Relaxed structures from a DFT study of Ga on Al's site in Al7BN8 (Cm)

They can include metastable forms and reference structures, such as a clean host or a free molecule. Learned potentials proposed many of the starting structures, and made any amorphous part.

A periodic cell (Al41B6GaN48, charge +4), relaxed in DD-RSH-CAM with forces of up to 0.17 eV/Å left:
96
Lattice="9.7657 0 0.0055 4.8829 -9.1373 0.0027 -0.0177 0 -10.5579" pbc="T T T"
Al 10.022 -6.121 -10.481
N 8.008 -3.081 -10.535
Al 9.893 -3.063 -10.542
Ga 7.166 -7.95 -9.709
N 10.516 -7.652 -9.671
Al 12.369 -7.628 -9.683
Al 2.477 -1.58 -9.659
N 5.376 -7.659 -9.64
Al 2.521 -4.614 -9.637
N 5.505 -4.57 -9.637
N 10.4 -4.578 -9.594
N 5.467 -1.58 -9.627
Al 7.352 -1.549 -9.65
N 10.374 -1.503 -9.641
N 8.195 -6.118 -9.514
Al 7.313 -4.324 -9.427
N 8.218 -6.763 -8.409
Al 10.197 -7.548 -7.903
Al 9.798 -1.552 -7.873
Al 4.913 -7.61 -7.808
N 12.779 -7.491 -7.787
N 3.044 -4.709 -7.795
Al 4.927 -4.565 -7.848
Al 9.856 -4.487 -7.814
N 7.898 -1.595 -7.803
Al 4.947 -1.501 -7.847
N 2.99 -1.398 -7.76
N 7.918 -4.215 -7.682
N 10.376 -9.096 -7.01
N 5.552 -6.097 -7.014
N 10.614 -6.02 -6.994
B 12.246 -6.049 -6.968
N 5.681 -3.024 -7.008
B 7.342 -2.958 -6.95
N 10.432 -3.004 -6.962
N 0.855 -0.042 -7.003
Al 7.362 -0.005 -6.961
Al 7.328 -5.788 -6.931
Al 2.489 -3.11 -6.948
B 2.295 -0.452 -6.774
N 2.939 -0.086 -5.451
N 12.732 -6.095 -5.414
N 7.848 -3.004 -5.373
Al 4.855 -6.095 -5.278
N 8.004 -6.108 -5.303
Al 9.885 -6.092 -5.254
Al 4.993 -3.046 -5.255
Al 9.745 -3.036 -5.254
Al 4.865 -0.02 -5.289
N 3.119 -3.075 -5.243
Al 0.075 -0.024 -5.227
N 7.985 -0.005 -5.25
Al 7.329 -7.623 -4.483
Al 12.227 -7.652 -4.378
N 5.473 -7.603 -4.386
N 10.335 -7.647 -4.374
Al 2.465 -4.556 -4.368
N 5.494 -4.605 -4.377
Al 7.364 -4.572 -4.415
N 10.348 -4.554 -4.351
N 5.467 -1.5 -4.364
Al 2.47 -1.633 -4.319
N 10.369 -1.551 -4.338
Al 7.345 -1.483 -4.344
Al 4.916 -7.676 -2.616
Al 9.831 -7.615 -2.597
N 7.871 -7.465 -2.59
N 7.878 -4.786 -2.555
Al 9.833 -4.609 -2.582
Al 4.92 -4.541 -2.615
Al 4.951 -1.557 -2.589
Al 9.82 -1.539 -2.574
N 12.778 -7.764 -2.532
N 3.013 -4.459 -2.525
N 3.031 -1.685 -2.512
N 7.903 -1.42 -2.51
B 7.2 -6.121 -2.241
N 5.751 -6.119 -1.798
Al 2.482 -0.043 -1.765
N 5.691 -0.015 -1.766
B 7.322 -0.035 -1.754
N 10.383 -6.114 -1.687
Al 12.253 -6.114 -1.729
B 2.44 -3.087 -1.733
N 5.532 -3.072 -1.723
Al 7.356 -3.075 -1.701
N 10.573 -3.076 -1.733
N 0.658 -0.013 -1.724
N 7.857 -0.048 -0.156
N 2.986 -3.086 -0.121
Al 5.009 -6.069 -0.025
N 12.916 -6.097 -0.006
Al 4.878 -3.059 -0.017
N 3.201 -0.083 -0.028
Al 9.706 -0.078 -0.049
Al 5.103 -0.033 0
